First-principles data

crystal	symmetry	theory	result
monoclinic Ca2Ir3Si5	C2/c	r²SCAN	plasma frequency 2.15 eV; rms Fermi velocity 3.83 ×10⁵ m/s; resistivity times mean free path 43.5 ×10⁻¹⁶ Ω m²; lowest plasma frequency 1.71 eV; highest plasma frequency 2.44 eV; resistivity times mean free path along best axis 33.9 ×10⁻¹⁶ Ω m²
orthorhombic Sr2Pt8As	Amm2	r²SCAN	states at the Fermi level 0.46 per eV per atom
CoBPO4(OH)2	P3121	r²SCAN+U	other spins edge below the valence band top 0.19 eV; other spins edge above the conduction band bottom 1.35 eV
Rb2CaHf3O8	R3m	r²SCAN shifted to the HSE06 gap	refractive index at long wavelengths 1.77; electronic permittivity 3.13; refractive index at 589 nm 1.79; birefringence at long wavelengths 0.116; birefringence at 589 nm 0.124; Abbe number 42
trigonal Ti2FeCo3	P-3m1	r²SCAN	site moments (Ti) -0.26 μB; site moments (Fe) 3.21 μB
tetragonal CrFe4Rh5	P4/mmm	r²SCAN	colour CIELAB (L*) 82; colour CIELAB (a*) -1; colour CIELAB (b*) 0.00; colour CIELAB (C*) 1
hexagonal Ca2YNi6Zn9	P6/mmm	r²SCAN	mean Bader basin volume (Ca) 13.4 Å³; mean Bader basin volume (Y) 15.1 Å³; mean Bader basin volume (Ni) 15.4 Å³; mean Bader basin volume (Zn) 15.8 Å³
BaAg2AlTe4	I-42m	r²SCAN+rVV10	permittivity at 633 nm (ε1) 7.2; permittivity at 633 nm (ε2) 2.5